Formula, Symmetry, Method, Volume [Å³/atom]
PRuSr, P4/nmm, r²SCAN+rVV10, 24.0
BCLa2, C2/m, r²SCAN+rVV10, 23.7